Simulation summary

At the PET-MAD-S 1.6 (machine-learned potential) level, ordered Ta$_{0.6}$Nb$_{0.4}$C in I4/mmm shows a formation enthalpy of -0.72 eV/atom.
At the GGA-PBE level, In2GaSb3 in P3m1 shows a formation enthalpy of -0.12 eV/atom.
According to r2SCAN+SOC, HfTi3N4 in Pm-3m (remark: doubtful: it includes the strain energy of another functional's geometry) has a formation enthalpy of -1.90 eV/atom.
According to r²SCAN, K$_{2}$TaSbO$_{6}$ in Fm$\bar{3}$m (remark: doubtful: it includes the strain energy of another functional's geometry) has a formation enthalpy of -2.38 eV/atom.